Calculated properties

WC run on Fe(001) slab (Fm-3m), 3.6 Å slab finished: magnetic moment = 2.63 μB/atom
DFT (PBE) run on CdMnTe2(11-20) slab (P-3m1), 4.2 Å slab finished: electron affinity χ = 4.70 eV
DFT (PBE) run on Ag2CuAl2 (Immm) finished: unit-cell parameter a = 2.981 Å, b-axis length = 3.924 Å, c = 13.59 Å
vdW-DF run on SnSi2 (Imma), (100) surface, 8.1 Å film, hydrogen-capped (remark: doubtful: it includes the strain energy of another functional's geometry) finished: surface formation energy with respect to the bulk and H2 molecules = 0.070 J m⁻²
rev-vdW-DF2 run on PtPdSe3Te (P21) finished: ΔH_f = -0.23 eV/atom
DFT (PBEsol) run on Ag4Al (R-3m) finished: average DOS within approximately ±0.2 eV of the Fermi level = 0.284 states/eV per atom
LDA+U run on pyrochroite H2MnO2, ultrathin sheet, 1L (remark: not the ground state) finished: electron affinity χ = 1.32 eV
DFT (PBE) run on ordered Si0.5Ge0.5(11-20) slab (P3m1), 8.0-Å-thick slab passivated with hydrogen finished: electron affinity χ = 3.41 eV
DFT (PBEsol) run on HfC (P63mc) finished: unit-cell parameter a = 3.773 Å, c = 9.221 Å
r2SCAN meta-GGA run on MgCdHgS3 (P3m1), Ga substitutional on Hg (Ga_Hg), substitution level 1/4 (remark: doubtful) finished: ΔE_sub = -0.51 eV
DFT (PBEsol) run on NbPt2 (Immm), (010) surface, 6.0 Å film (remark: doubtful: it includes the strain energy of another functional's geometry) finished: surface energy γ = 3.23 J m⁻²
SevenNet-l3i5 (machine-learned potential) run on ordered CuIn0.5Al0.5O2(10-10) slab (P-3m1), 8.1 Å slab finished: surface energy γ = 0.47 J m⁻²